{"formula": "β-cobalt(II) orthosilicate", "xc": "r2SCAN+U", "shear modulus [GPa]": 83, "Young's modulus [GPa]": 218, "measured": "Co2SiO4 (olivine, Pnma): shear modulus 62 GPa (single crystal, 298 K, isotropic average)"}
{"formula": "FeRu16Si15", "sg": "Fm-3m", "xc": "r²SCAN", "shear modulus [GPa]": 114, "Young's modulus [GPa]": 301}
{"formula": "NaHf2N3", "sg": "P-3m1", "xc": "r²SCAN", "shear modulus [GPa]": 95, "Young's modulus [GPa]": 234}
{"formula": "zinc trifluoromethanesulfonate", "sg": "R-3", "xc": "r2SCAN+rVV10", "shear modulus [GPa]": 14, "Young's modulus [GPa]": 34}
{"formula": "BiInSeS2", "sg": "P2_1/m", "xc": "r²SCAN", "shear modulus [GPa]": 15, "Young's modulus [GPa]": 39}
{"formula": "24R-silicon carbide", "xc": "r2SCAN+rVV10", "shear modulus [GPa]": 203, "Young's modulus [GPa]": 470, "measured": "SiC (6H, P63mc): Young's modulus 448 GPa; SiC (α, P63mc): shear modulus 191 GPa (polycrystal, dynamic resonance)"}
{"formula": "Cd2TeSe", "sg": "I-42d", "xc": "r2SCAN+rVV10", "shear modulus [GPa]": 14, "Young's modulus [GPa]": 38}
{"formula": "Nb4GaC2", "sg": "Cmcm", "xc": "r²SCAN", "shear modulus [GPa]": 108, "Young's modulus [GPa]": 279}
{"formula": "TaCo", "sg": "R-3m", "xc": "r²SCAN", "shear modulus [GPa]": 101, "Young's modulus [GPa]": 259}
{"formula": "Ti3Al2O", "sg": "P4_132", "xc": "r2SCAN+rVV10", "shear modulus [GPa]": 114, "Young's modulus [GPa]": 276}
{"formula": "Cu2ZnSnTe2Se2", "sg": "C2", "xc": "r²SCAN", "shear modulus [GPa]": 25, "Young's modulus [GPa]": 66}
{"formula": "PrCo12B6", "sg": "R-3m", "xc": "r²SCAN", "shear modulus [GPa]": 122, "Young's modulus [GPa]": 307}
{"formula": "HfZr2Mn9", "sg": "P3m1", "xc": "r²SCAN", "shear modulus [GPa]": 74, "Young's modulus [GPa]": 169}
{"formula": "T′-phase lanthanum cuprate", "xc": "r2SCAN+rVV10", "shear modulus [GPa]": 67, "Young's modulus [GPa]": 174, "measured": "La2CuO4 (Cmce): shear modulus 63 GPa (ceramic, corrected to zero porosity), Young's modulus 152 GPa (ceramic, corrected to zero porosity)"}
{"formula": "SrAl2SiO3N2", "sg": "P2_12_12_1", "xc": "r²SCAN", "shear modulus [GPa]": 63, "Young's modulus [GPa]": 162}
{"formula": "Sc3S", "sg": "Cmcm", "xc": "r²SCAN", "shear modulus [GPa]": 50, "Young's modulus [GPa]": 122}
{"formula": "Ti5AgSn3", "sg": "P6_3/mcm", "xc": "r²SCAN", "shear modulus [GPa]": 65, "Young's modulus [GPa]": 165}
{"formula": "D022-TiGa3", "sg": "I4/mmm", "xc": "GGA-PBEsol", "shear modulus [GPa]": 84, "Young's modulus [GPa]": 202}
{"formula": "Ba8PtO2", "sg": "C2/m", "xc": "r²SCAN", "shear modulus [GPa]": 5, "Young's modulus [GPa]": 13}
{"formula": "KZr2Te6", "sg": "Amm2", "xc": "r2SCAN+rVV10", "shear modulus [GPa]": 22, "Young's modulus [GPa]": 54}
{"formula": "6H-BaFeO3", "sg": "P63/mmc", "xc": "r²SCAN", "shear modulus [GPa]": 79, "Young's modulus [GPa]": 199}
{"formula": "Dy3Se2", "sg": "R-3m", "xc": "r2SCAN+rVV10", "shear modulus [GPa]": 40, "Young's modulus [GPa]": 100}
{"formula": "K2Hg2NiBr8", "sg": "C2/m", "xc": "r2SCAN+rVV10", "shear modulus [GPa]": 9, "Young's modulus [GPa]": 23}
{"formula": "CuAu-ordered InGaP2", "sg": "P-4m2", "xc": "r²SCAN", "shear modulus [GPa]": 43, "Young's modulus [GPa]": 110}